crystal, symmetry, system, functional, remark, defect formation enthalpy with the Fermi energy at midgap [eV]
BaPd(PO4)2, C2/m, "F-for-O substitution, 4i site at (0.32, 0, 0.88), in equilibrium with the host's decomposition products", r2SCAN with HSE06 band edges, further charges may be stable, 0.41
lithium tantalum oxide Li8Ta2O9, P-1, "O interstitial, growth conditions giving the lowest defect formation energy", r2SCAN with HSE06 band edges, -, 1.07
Li2GeF6, P42/mnm, "Ge on Li's site, in the growth that favours it most", r2SCAN with HSE06 band edges, further charges may be stable, 0.80
orthorhombic copper zinc germanium sulfide, -, "Mg-for-Cu substitution, growth conditions giving the lowest defect formation energy", r2SCAN with HSE06 band edges, -, 0.94
chalcopyrite In0.5Al0.5As, -, "Sn-for-In substitution, growth conditions giving the lowest defect formation energy", r2SCAN+rVV10 with HSE06 band edges, further charges may be stable, 0.15
calcium zinc oxide Ca2ZnO3, Cmc21, "Zn-on-Ca antisite defect, growth conditions giving the lowest defect formation energy", r2SCAN with HSE06 band edges, -, 0.11
Ga2Si2O7, P21/c, "F-for-O substitution, 4e site, x = 0.3, y = 0.51, z = 0.15, in the growth limit that most favours the defect", r2SCAN with HSE06 band edges, -, -0.01
SbSiTe3, R-3, "Sb vacancy, growth conditions giving the lowest defect formation energy", r2SCAN+rVV10 with HSE06 band edges, "From another starting structure this defect rearranged the whole cell, so a lower form exists, its energies are upper limits, and its levels may be wrong", -0.26
Hf2TeS6, C2/m, "P-for-S substitution, 4i site, fractional coordinates 0.49, 0, 0.74, growth regime where this defect forms most readily", r2SCAN+rVV10 with HSE06 band edges, further charges may be stable, 1.66
beta-bismuth niobate, -, "N-for-O substitution, 2i site, fractional coordinates 0.42, 0.45, 0.23, growth regime where this defect forms most readily", r2SCAN with HSE06 band edges, -, 2.63
scandium iodide (ScI3), R-3, "Zn-for-Sc substitution, growth conditions giving the lowest defect formation energy", r2SCAN+rVV10 with HSE06 band edges, further charges may be stable, 1.38
scandium(III) sulfide (Sc2S3), P-1, "Al-for-Sc substitution, 2i site, fractional coordinates 0.33, 0.84, 0.48, growth regime where this defect forms most readily", r2SCAN with HSE06 band edges, -, 0.36
potassium gold antimonide K3Au3Sb2, R-3m, "Te-for-Sb substitution, growth conditions giving the lowest defect formation energy", r2SCAN+rVV10 with HSE06 band edges, -, 0.46
melilite-type strontium zinc silicate, -, "N-for-O substitution, Wyckoff 2c, x = 0, y = 0.5, z = 0.84, in the chemical potential limit that most favors the defect", r2SCAN with HSE06 band edges, further charges may be stable, 1.97
olivine-type Mg2GeSe4, -, "Mg vacancy, Wyckoff 4c, x = 0.23, y = 0.25, z = 0.5, in the chemical potential limit that most favors the defect", r2SCAN with HSE06 band edges, further charges may be stable, 1.18
ordered Mg0.75Cd0.25Te, P-4m2, "Mg vacancy, Wyckoff 2f, x = 0.5, y = 0.5, z = 0.25, most favourable chemical potentials for this defect", r2SCAN+rVV10 with HSE06 band edges, -, 1.40
Ca3Si8P14, P21/c, "Se on P's site, site 4e at 0.41 0.1 0.29, in the growth that favours it most", r2SCAN with HSE06 band edges, -, 1.65
PbSb2O6-type CaSb2O6, P-31m, "F on O's site, in the growth that favours it most", r2SCAN with HSE06 band edges, further charges may be stable, 0.23
geikielite (magnesium titanate), -, "O vacancy, growth conditions giving the lowest defect formation energy", r2SCAN with HSE06 band edges, further charges may be stable, -0.68
Rb2Cu2TiS4, P42/mcm, "Nb on Ti's site, in the growth that favours it most", r2SCAN with HSE06 band edges, further charges may be stable, 0.60
beta-lead(II) oxide, -, "F-for-O substitution, growth conditions giving the lowest defect formation energy", r2SCAN+rVV10 with HSE06 band edges, further charges may be stable, -0.32
strontium silver phosphide SrAgP, P63/mmc, "Fe-for-Ag substitution, growth conditions giving the lowest defect formation energy", r2SCAN with HSE06 band edges, -, 0.76
Ba3SnTeS4, Cmcm, "Al-for-Sn substitution, growth conditions giving the lowest defect formation energy", r2SCAN+rVV10 with HSE06 band edges, further charges may be stable, -0.42
orthorhombic dicalcium silicide, -, "Y-for-Ca substitution, Wyckoff 4c, x = 0.15, y = 0.25, z = 0.58, in the chemical potential limit that most favors the defect", r2SCAN with HSE06 band edges, further charges may be stable, -0.04